First-principles data

1. TaNb2Mo3 (Cmm2): HSE06 density of states within about 0.4 eV of the Fermi level 0.623 states/eV per atom
2. RhPt2In4 (C2/m): r2SCAN density of states within about 0.4 eV of the Fermi level 0.453 states/eV per atom
3. TaWMoP3 (Pmm2), neutral W-on-Ta antisite (site 1 of 2), 48-atom cell: SOGGA density of states within about 0.4 eV of the Fermi level 0.383 states/eV per atom
4. ScCoFeSi2 (I-4m2), Os substituting for Fe, 1 in 5: r2SCAN density of states within about 0.4 eV of the Fermi level 0.510 states/eV per atom
5. hexagonal Al5InCaBa4 (P-6m2): r2SCAN+SOC density of states within about 0.4 eV of the Fermi level 0.552 states/eV per atom
6. tetragonal Sr8AsP5 (I-4), substitutional Ca on the Sr site (site 1 of 2), 12.5% Ca doping: r2SCAN+rVV10 density of states within about 0.4 eV of the Fermi level 0.826 states/eV per atom
7. tetragonal GaNi4Sc2Ge3 (P-4m2): r2SCAN-L density of states within about 0.4 eV of the Fermi level 0.608 states/eV per atom
8. Sc9ZrAl2 (P4/mmm): r2SCAN+D3(BJ)-ATM+SOC density of states within about 0.4 eV of the Fermi level 1.230 states/eV per atom